First-principles data

crystal & space group & method & formation energy from the elements [eV per atom] \\
\hline
Ag$_2$Ir$_2$O$_5$ & C2/m & r²SCAN & -0.6 \\
RuAl$_2$Si & Cmcm & r²SCAN & -0.4 \\